DFT results

the bands' velocities (r2SCAN, with PBEsol's spin-orbit correction) predicts that Ta2Nb4GaAl3 in Amm2 (spin-orbit: if heavy) has an intraband plasma energy at the r2SCAN level of 3.49 eV.
r2SCAN+U predicts that the (110) face of nickel titanium oxide (NiTi2O5) in Cmcm has an ionization energy of 6.81 eV.
r2SCAN+U gives barium vanadium oxide (BaV4O11) in Cmc21 a K_0 of 56 GPa.
r2SCAN+DMFT at 600 K with a fixed double counting, paramagnetic, from the conductivity under 0.5 eV gives Mn3FeSi4 in R3 (double counting: fixed, bands: r2scan, kelvin: 600, wavelength: 5000) a DMFT plasma frequency from the optical conductivity below 0.5 eV of 2.95 eV.
r2SCAN meta-GGA gives Zr2MoTc3 intermetallic in Cmcm a K_0 of 218 GPa.
r2SCAN+rVV10 gives ordered Mg0.75Cd0.25Te in P-4m2 a total magnetic moment per atom of 0.00 Bohr magnetons per atom.
r2SCAN meta-GGA gives rubidium iron telluride (RbFe3Te3) in P21/m a K_0 of 23 GPa.
r2SCAN+rVV10 gives Cu2In2Te3I2 in C2 a K_0 of 29 GPa.
G0W0 from r2SCAN gives barium magnesium niobium oxide (Ba2MgNbO6) in Fm-3m a G0W0 band narrowing at the Fermi level (r2SCAN starting point) of 3 %, an occupied quasiparticle bandwidth from one-shot GW on r2SCAN of 5.14 eV and a G0W0 quasiparticle weight at the Fermi level (r2SCAN starting point) of 0.46.
r2SCAN meta-GGA predicts that the (201) face of TaNiIr intermetallic in Pnma (no spin) has an E_surf of 2.64 J m-2.
r2SCAN meta-GGA gives NaZnSnSb in P61 a density ρ of 5.05 g/cm3 and a cohesion energy of 2.31 eV per atom.
Eliashberg theory (on r2SCAN's linear response, with PBEsol's spin-orbit correction) gives Sn7As6Te in R-3 (spin-orbit: if heavy) a ξ_0 (clean limit, r2SCAN + any SOC correction) of 218 nm, a spread of the SC gap Δ(k) over the FS (r2SCAN, incl. any SOC correction) of 24 % and a λ⟨ω²⟩ (r2SCAN, with any SOC correction) of 123 meV².